Calculated properties

| Compound | Space group | Case | Method | Remark | Result |
|---|---|---|---|---|---|
| Ag3Pd4 | I4/mmm | using the Au4Ag3 cell parameters | PBEsol+DMFT | - | long-time d-shell moment in the paramagnet (maximum over sites) 0.066 μ_B; maximum short-time (τ = 0) d-shell moment 0.634 μ_B; effective mass enhancement 1.119 |
| Cl5Rb2Sc | P4/mmm | - | DFT (LDA) | doubtful: it includes the strain energy of another functional's geometry | E_f -2.26 eV/atom |